DFT results

HSE06 hybrid DFT run on hexagonal Be1 La3 S7 Sc1 (space group P6_3) finished: computed least direct gap = 1.99 eV, computed band gap with spin-orbit coupling = 1.92 eV
HSE06 hybrid DFT run on orthorhombic Cs1 Pr1 Te3 Zn1 (space group Cmcm) (remark: 4f levels left out) finished: computed least direct gap = 2.10 eV, computed band gap with spin-orbit coupling = 1.87 eV; vs observed: band gap 2.12 eV (orthorhombic, approximate)
HSE06 hybrid DFT run on CaPo (space group Fm-3m) finished: computed least direct gap = 2.48 eV
HSE06 hybrid DFT run on orthorhombic Al2 O5 Sr2 (space group Ima2) finished: computed least direct gap = 4.70 eV, density = 4.61 g/cm³, energy above competing phases = 70 meV/atom
r2SCANh run on IrAsSe (space group P213) finished: computed least direct gap = 2.61 eV, computed band gap with spin-orbit coupling = 2.11 eV, density = 10.90 g/cm³, energy above competing phases = 8 meV/atom; vs observed: IrAsSe (pyrite type, Pa-3): density 10.97 g/cm³ (298 K, X-ray density)
HSE06 hybrid DFT run on tetragonal As1 I1 Zn2 (space group I-42d) finished: computed least direct gap = 2.14 eV, computed band gap with spin-orbit coupling = 1.94 eV, density = 4.94 g/cm³, energy above competing phases = -3 meV/atom
HSE06 hybrid DFT run on MgHg3S4 (space group P-43m) finished: computed least direct gap = 1.37 eV
HSE06 hybrid DFT run on monoclinic Au1 Bi1 O2 (space group P2_1/m) finished: computed least direct gap = 2.67 eV, computed band gap with spin-orbit coupling = 1.74 eV, density = 10.18 g/cm³, energy above competing phases = 26 meV/atom